{"compound": "CsNa2Li3Bi2", "space_group": "P3m1", "method": "LDA", "elastic constant C11 [GPa]": 36.65, "elastic constant C12 [GPa]": 13.75, "elastic constant C13 [GPa]": 3.78, "elastic constant C33 [GPa]": 35.01, "elastic constant C44 [GPa]": -0.06, "highest zone-centre vibration of the computed cell [cm⁻¹]": 400.9}
{"compound": "TlCrOsO6", "space_group": "P312", "system": "(11-20) surface, 5.1 Å film", "method": "PBEsol+SOC", "calculated band gap [eV]": 1.07}
{"compound": "monoclinic Ga2S3", "space_group": "Cc", "system": "Rh substituting for Ga (site 2 of 2), 1 in 12", "method": "HSE06", "substitution energy [eV]": 2.55}
{"compound": "Fe14CoSi", "space_group": "Cmmm", "system": "neutral Si-on-Fe antisite (site 3 of 6), 32-atom cell", "method": "vdW-DF2", "density of states within about 0.4 eV of the Fermi level [states/eV per atom]": 0.986, "spin polarisation near the Fermi level [%]": 2.09, "net spin moment of the cell [μB]": 60.23, "largest spin moment on one atom [μB]": 2.286}